Simulation summary

According to r2SCAN-D4 on a saddle from the learned potential OrbMol-v2, the O-transfer channel of the gas-phase Co(CO)2(NO) + N2O reaction leading to CoO(CO)2(NO) + N2 (remark: not checked against measurements; DFT didn't confirm this saddle; spin-contaminated; a far lower saddle may exist) has a ΔEel(separated reactants → TS) for step 1 of 2 on the singlet potential energy surface of 137.2 kJ/mol.